Simulation summary

r²SCAN run on Y₂Co₄AlGa₃ (Amm2), on the lattice of Y2Rh4AlGa3 finished: average nearest-neighbour interatomic distance = 2.548 angstrom, mean Co-site bond distance (CN = 4) = 2.379 angstrom
r²SCAN run on MgZnSe₂ (R3m), -3.6% biaxial strain in the (0001) plane, other dimensions held finished: average nearest-neighbour interatomic distance = 2.430 angstrom, minimum first-shell distance around Mg = 2.474 angstrom, longest Mg–neighbour distance in the first coordination sphere = 2.524 angstrom